* Cu3Ni2Re2O12 in Pn-3, #201: r2SCAN+U μ₀M (noncollinearity allowed) 0.00 T, ΔE = E(FM) − E(lowest order, noncollinear included) 1 meV per magnetic atom
* CaFeCuAs2 in P3m1, #156: r2SCAN μ₀M (noncollinearity allowed) 0.00 T, ΔE = E(FM) − E(lowest order, noncollinear included) 307 meV per magnetic atom
* Ca5Fe6O14 in R-3, #148: r2SCAN μ₀M (noncollinearity allowed) 0.00 T, resultant moment per magnetic site with spin orientations relaxed 0.00 μ_B
* TlFeO2 in P21, #4: r2SCAN+U μ₀M (noncollinearity allowed) 0.00 T, resultant moment per magnetic site with spin orientations relaxed 0.00 μ_B
* Fe3ScIr2O9 in P63/mcm: r2SCAN μ₀M (noncollinearity allowed) 0.00 T, resultant moment per magnetic site with spin orientations relaxed 0.00 μ_B